Simulation summary

Compound; Case; Theory; Remark; Result
reaction cyclo[CH2CH2CH2CH2CH2CH2]* → cyclo[CH2CH2CH2CH2CH2CH]* + H* on Si-terminated hexagonal MoSi2(10-11); -; RPBE//rev-vdW-DF2; -; apparent activation barrier, referenced to the gas-phase reactant 2.08 eV
decomposition of surface-bound MoO2Cl2 to surface-bound MoOCl2 and O on Mo(110) with 3.6 coadsorbed CH3 per nm²; 1.12 nm² surface supercell; r2SCAN+rVV10//rev-vdW-DF2; the same calculation in rev-vdW-DF2 missed its lab check on clean surfaces' barriers; "apparent activation barrier, referenced to the gas-phase reactant -5.09 eV; transition-state destabilisation relative to the clean surface, both energies referenced to the gas (positive = less stable) 0.12 eV"
reaction Rh(acac)(cod)* → Rh(cod)* + acac* on Rh(111) precovered with 5.7 NH per nm²; 1.57 nm² cell, acac: acetylacetonate, cod: 1,5-cyclooctadiene; RPBE//rev-vdW-DF2; -; apparent activation barrier, referenced to the gas-phase reactant 3.27 eV
decomposition of surface-bound RuO4 to surface-bound RuO3 and O on Ru(0001) with 5.9 coadsorbed NH per nm²; 1.02 nm² surface supercell; optB88-vdW//rev-vdW-DF2; the same calculation in rev-vdW-DF2 missed its lab check on clean surfaces' barriers; apparent activation barrier, referenced to the gas-phase reactant -4.00 eV
the reaction HCHO* → HCO* + H* on Ir(111) precovered with 1.9 (MeCp) per nm²; 1.61 nm² cell; RPBE//rev-vdW-DF2; "any barrier to entering the layer is left out; the saddle is mainly another motion than the bond's breaking"; apparent activation barrier, referenced to the gas-phase reactant 0.03 eV
Si2H6* decomposition to 2 SiH3* over silicon-terminated TiSi(210) (axis convention b < c < a); -; r2SCAN+rVV10//rev-vdW-DF2; the same calculation in rev-vdW-DF2 missed its lab check; apparent activation barrier, referenced to the gas-phase reactant -1.40 eV